First-principles data

| formula | symmetry | method | result | measured |
|---|---|---|---|---|
| B6 Ir3 Ti8 | No. 65 | r2SCAN | density 8.57 g/cm³; energy above competing phases 24 meV/atom; cohesive energy 6.60 eV/atom; states at Fermi level 0.42 per eV per atom | - |
| MoP2O7 | P21 | r2SCAN | density 3.25 g/cm³; energy above competing phases -6 meV/atom; cohesive energy 5.47 eV/atom | - |
| tetragonal spinel cupric chromite | - | r2SCAN | density 5.47 g/cm³; energy above competing phases 8 meV/atom; cohesive energy 5.13 eV/atom | density = 5.4 g/cm³ (tetragonal spinel) |
| O1 Ti3 | No. 162 | r2SCAN | density 4.90 g/cm³; energy above competing phases 15 meV/atom; cohesive energy 5.73 eV/atom; states at Fermi level 0.65 per eV per atom | - |
| Cd1 Pb1 Rb2 | No. 63 | r2SCAN | density 4.73 g/cm³; energy above competing phases -48 meV/atom; cohesive energy 1.61 eV/atom | - |
| F6 O2 Pb5 | No. 1 | PBE | density 6.79 g/cm³; energy above competing phases 43 meV/atom; cohesive energy 4.09 eV/atom | - |
| Al2 Ni3 | No. 166 | r2SCAN | density 6.68 g/cm³; energy above competing phases 31 meV/atom; cohesive energy 4.78 eV/atom; states at Fermi level 0.55 per eV per atom | - |
| Ga1 In1 S2 Se1 | No. 36 | r2SCAN+rVV10 | density 4.66 g/cm³; energy above competing phases -7 meV/atom; cohesive energy 3.68 eV/atom | - |